Simulation summary

compound  case  functional  remark  result
amorphous SiO2 surface bearing 4.1 OH groups per nm²  reaction [C6H4N3]* + RuO4 → [C6H4N3]O2RuO2* at a full inhibitor layer of benzotriazole (bound by benzotriazole + OH* → C6H4N3* + H2O; 2.1 per nm²), simulation cell cross-section 1.45 nm²  HSE06-D3(BJ)//r²SCAN+rVV10  not checked against measurements; one patch of a glass that a learned potential made; the slab has a lower form  E_TS relative to the separated reactants 0.00 eV; E_TS − E_IS, with the adsorbed state as initial state (IS) 0.69 eV; ΔE_rxn (separated reactants → adsorbed products) -1.76 eV
clean Ru(0001)  reaction [C6H5N]H* + Hf(OtBu)4 → [C6H5N]Hf(OtBu)3* + tBuOH (Hf(OtBu)4 = tetrakis(tert-butoxo)hafnium) at a full inhibitor layer of aniline (bound by aniline → C6H6N* + ½ H2; 1.9 per nm²), simulation cell cross-section 1.57 nm²  rev-vdW-DF2//r²SCAN+rVV10  not checked against measurements  E_TS relative to the separated reactants -0.28 eV; E_TS − E_IS, with the adsorbed state as initial state (IS) 0.64 eV; ΔE_rxn (separated reactants → adsorbed products) -0.79 eV; energy of the separated products relative to the separated reactants -0.15 eV
clean W(110)  reaction SiH3(NiPr2) → SiH2(NiPr2)* + H* (SiH3(NiPr2) = (diisopropylamino)silane) at a full inhibitor layer of butanethiol (bound by BuSH → C4H9* + S* + ½ H2; 2.7 per nm²), less one molecule per cell,, simulation cell cross-section 1.48 nm²  rev-vdW-DF2//r²SCAN+rVV10  not checked against measurements; from a constrained structure, not a true saddle  E_TS relative to the separated reactants -2.67 eV; E_TS − E_IS, with the adsorbed state as initial state (IS) 0.10 eV
amorphous Si3N4 with 4.3 NH2 and 4.3 NH per nm²  reaction [C2H3O2]* + HfCl4 → Cl* + [C2H3O2]HfCl3 at a full inhibitor layer of acetic acid (bound by AcOH + NH2* → C2H3O2* + NH3; 4.3 per nm²), 1.16 nm² cell  rev-vdW-DF2//r²SCAN+rVV10  not checked against measurements; its edge-sharing tetrahedra may be unusually reactive; one patch of a glass that a learned potential made; the slab has a lower form  E_TS relative to the separated reactants 1.18 eV; E_TS − E_IS, with the adsorbed state as initial state (IS) 2.69 eV; ΔE_rxn (separated reactants → adsorbed products) -0.30 eV; energy of the separated products relative to the separated reactants 0.18 eV
amorphous Al2O3 with 7.2 F per nm²  reaction MoOCl4 → MoOCl3* + Cl*, 1.11 nm² cell  optB88-vdW//r²SCAN+rVV10  r2SCAN+rVV10 missed its lab check on barriers; one patch of a glass that a learned potential made; the slab has a lower form  E_TS relative to the separated reactants -0.69 eV